DFT results

According to PBE, Ta2TiIrO8 in Imm2 has a density of states within about 0.4 eV of the Fermi level of 0.200 states/eV per atom. According to r²SCAN, W2TiVO8 in Immm ((001) in-plane biaxial strain of +1.2%) (remark: not the ground state) has a density of states within about 0.4 eV of the Fermi level of 0.268 states/eV per atom, a spin polarisation near the Fermi level of 52.06 % and a largest spin moment on one atom of 1.538 μB. According to r²SCAN, HfTi2Nb3N6 in C2/m ([001] axis strained by +2%, remaining dimensions unchanged) has a density of states within about 0.4 eV of the Fermi level of 0.421 states/eV per atom. At the WC level, ordered NiSi0.25Ge0.75 in Pmn21 (-1.5% uniaxial deformation along [001]) shows a density of states within about 0.4 eV of the Fermi level of 0.299 states/eV per atom. According to PBEsol, Te in C2/m (under 4 GPa) has a density of states within about 0.4 eV of the Fermi level of 0.540 states/eV per atom and an enthalpy relative to the Pm-3m structure of -24.58 meV/atom. According to SCAN, H2MnFeO4 in Pmc21 has a density of states within about 0.4 eV of the Fermi level of 0.202 states/eV per atom, a spin polarisation near the Fermi level of -100 % and a largest spin moment on one atom of 3.997 μB. According to PBE, Ti3Ta3Al2C4 in P3m1 ((10-10) in-plane biaxial strain of -1%) has a density of states within about 0.4 eV of the Fermi level of 0.310 states/eV per atom, an energy relative to the unstrained cell of 3.648 meV/atom and a mean in-plane stress, positive in tension of -4.186 GPa. At the r²SCAN+rVV10 level, W2GeSiO8 in Cmm2 shows a density of states within about 0.4 eV of the Fermi level of 0.258 states/eV per atom.